## Ag$_3$TeF$_7$ (Cmc2$_1$)
DFT (r2SCAN) results
EFG V$_{zz}$ (Te): -31.1 ×10²¹ V/m²
asymmetry parameter η of the Te EFG tensor: 0.13